[the DFT code (rVV10)] CAN-type SiO2 at 480 K and 3 bar, SF6 alone: activation barrier for diffusion in the crystal = 0.787 RT